transition-state theory on ωB97M-V//r²SCAN+rVV10 run on amorphous SiO2 with 4.1 OH per nm², tricarbonyl(1,3-cyclohexadiene)ruthenium adsorbed on a full inhibitor layer of bis(dimethylamino)dimethylsilane (bound by SiMe2(NMe2)2 + H* → SiC4H12N* + C2H7N; 2.1 per nm²), less one molecule per cell,, 1.45 nm² cell, gas at 10 Pa (remark: not checked against measurements; one patch of a glass that a learned potential made; the reference layer relaxed to a lower form; the slab has a lower form; with estimated vibrations) finished: log10 θeq of the intact molecule at 250 °C, neglecting reactions = -7.5